DFT results

| Compound | Symmetry | Case | Method | Remark | Result | experimental value |
|---|---|---|---|---|---|---|
| hexagonal GeSb4Te7 | P-3m1 | -1% biaxial strain in the (0001) plane | DFT-LDA | - | volume per atom 30 Å^3/atom | - |
| orthorhombic SnPb2SiGe4 | Amm2 | - | GGA-PBE | - | volume per atom 29 Å^3/atom | - |
| L12 MnPt3 | Pm-3m | at 3 GPa | r2SCAN meta-GGA | - | net magnetization 1.2 Bohr magnetons per atom | MnPt3 (Cu3Au type, Pm-3m) at ambient pressure: saturation moment per atom 1.03 μB (77 K) |
| Ho2O2Te | P-3m1 | - | GGA-PBEsol | - | volume per atom 19 Å^3/atom | - |
| tetragonal Ni5Pd3 | I4/mmm | - | MACE-MPA-0 (machine-learned potential) | - | C44 117.2 GPa | - |
| hexagonal MoReSe4 | P-6m2 | at 1 GPa | optB88-vdW | - | volume per atom 21 Å^3/atom | - |
| tetragonal Sr2BiTaO6 | P4/mmm | - | GGA-PBE | doubtful | mean density of states in a window of roughly ±0.2 eV centred on EF 0.097 states/eV per atom | - |
| orthorhombic GeSiO4 | Cmmm | -0.5% biaxial strain in the (100) plane | GGA-PBE | - | a-axis length 6.137 Å; unit cell dimension b 6.171 Å; unit cell dimension c 2.787 Å; theoretical density 5.183 g/cc; mean nearest-neighbour distance 1.820 Å; shortest bond length from O to its first coordination sphere 1.801 Å | - |